At the PBEsol level, the (100) face of AgCuPdSn intermetallic [Pmn2_1] (film thickness 4.5 Å) shows a surface energy of 1.02 J/m2. According to PBE, a dinickel boride(101) slab [I4/mcm] (film thickness 4.8 Å) (remark: doubtful: it includes the strain energy of another functional's geometry) has a surface energy of 2.20 J/m2. At the vdW-DF2 level, the (001) face of Ni3Al4 intermetallic [C2/m] (film thickness 9.0 Å) (remark: doubtful: it includes the strain energy of another functional's geometry) shows a surface energy of 1.10 J/m2. As measured, Ta (bcc, Im-3m) has a mean surface energy of 2.8 J/m². At the BLYP level, the (110) surface of Ta [Im-3m] (13.9 Å film) shows a surface energy of 1.76 J/m2. According to SevenNet-0+D3(BJ) (machine-learned potential), the (11-20) surface of CaBaS2 [R-3m] (6.3 Å film) has a surface energy of 0.95 J/m2. At the MACE-MPA-0 (machine-learned potential) level, a lanthanum copper oxysulfide(100) slab [P4/nmm] (film thickness 4.0 Å) shows a surface energy of 0.59 J/m2. According to MACE-MPA-0 (machine-learned potential), the (10-10) face of titanium cobalt silicide (TiCoSi) [P-62m] (film thickness 15.5 Å) has a surface energy of 2.71 J/m2. According to PBE, the (10-10) face of NbMn intermetallic [R-3m] (film thickness 4.3 Å) (remark: doubtful) has a surface energy of 2.12 J/m2. According to PBEsol, the (100) surface of Mn2AlB2 MAB phase [Cmmm] (5.7 Å film) has a surface energy of 3.51 J/m2. At the PBEsol level, the (110) face of Al2Cu intermetallic [Immm] (film thickness 11.3 Å) (remark: doubtful: it includes the strain energy of another functional's geometry) shows a surface energy of 0.89 J/m2. At the LDA level, the (11-20) surface of MnCo [P-6m2] (8.5 Å film) (remark: doubtful: it includes the strain energy of another functional's geometry) shows a surface energy of 4.17 J/m2. According to SevenNet-0 (machine-learned potential), a CaF2-type cobalt disilicide(111) slab (film thickness 9.2 Å) has a surface energy of 0.90 J/m2.